First-principles data

Task: estimate the PBEsol result for WSiC2 (space group P63mc) ((0001) in-plane biaxial strain of -3%).
Answer: volume 11.0 Å³/atom